First-principles data

Task: estimate the MACE-MPA-0 (machine-learned potential) result for Ga₃AgSc₂ in #156.
Answer: bulk elastic modulus 73 GPa

Q: What does r2SCAN meta-GGA give for PtLaMgGe₂ in #119?
A: The bulk elastic modulus is 100 GPa.